Computed values

At the r²SCAN+rVV10 level, tetragonal (P42/nmc) ZrO2 with Sm on 6.25% of the cation sites and compensating vacancies on 1.56% of the O sites (stress-free, one quasi-random Zr30Sm2O63 cell) shows a mean atomic charge of Sm from Bader analysis of 2.22 e, a mean atomic charge of Zr from Bader analysis of 2.69 e and a mean atomic charge of O from Bader analysis of -1.35 e.
According to r²SCAN+rVV10, Sm-doped tetragonal (P42/nmc) Hf$_{0.5}$Zr$_{0.5}$O$_{2}$ with Sm on 18.8% of cation sites and compensating vacancies on 4.69% of O sites (unstressed, disorder represented by a single Hf$_{13}$Zr$_{13}$Sm$_{6}$O$_{61}$ quasirandom cell) (remark: the tetragonal cell is distorted, and is tetragonal only on average; nearer to cubic than to tetragonal) has a mean atomic charge of Sm from Bader analysis of 2.22 e, a mean atomic charge of Hf from Bader analysis of 2.72 e, a mean atomic charge of Zr from Bader analysis of 2.69 e and a mean atomic charge of O from Bader analysis of -1.37 e.
According to r²SCAN+rVV10, Sm-doped tetragonal (P42/nmc) Hf$_{0.5}$Zr$_{0.5}$O$_{2}$ with Sm on 12.5% of cation sites and compensating vacancies on 3.12% of O sites (unstressed, disorder represented by a single Hf$_{14}$Zr$_{14}$Sm$_{4}$O$_{62}$ quasirandom cell) (remark: the tetragonal cell is distorted, and is tetragonal only on average; nearer to cubic than to tetragonal) has a mean atomic charge of Sm from Bader analysis of 2.21 e, a mean atomic charge of Hf from Bader analysis of 2.73 e, a mean atomic charge of Zr from Bader analysis of 2.69 e and a mean atomic charge of O from Bader analysis of -1.37 e.
According to r²SCAN+rVV10, samarium-doped HfO$_{2}$, monoclinic P21/c polymorph, 12.5% cation-site substitution, 3.12% of O sites vacant as compensation (unstressed, disorder represented by a single Hf$_{28}$Sm$_{4}$O$_{62}$ quasirandom cell) has a mean atomic charge of Sm from Bader analysis of 2.20 e, a mean atomic charge of Hf from Bader analysis of 2.71 e and a mean atomic charge of O from Bader analysis of -1.37 e.
According to r²SCAN+rVV10, samarium-doped Hf$_{0.5}$Zr$_{0.5}$O$_{2}$, monoclinic P21/c polymorph, 6.25% cation-site substitution, 1.56% of O sites vacant as compensation (unstressed, disorder represented by a single Hf$_{15}$Zr$_{15}$Sm$_{2}$O$_{63}$ quasirandom cell) has a mean atomic charge of Sm from Bader analysis of 2.20 e, a mean atomic charge of Hf from Bader analysis of 2.72 e, a mean atomic charge of Zr from Bader analysis of 2.68 e and a mean atomic charge of O from Bader analysis of -1.35 e.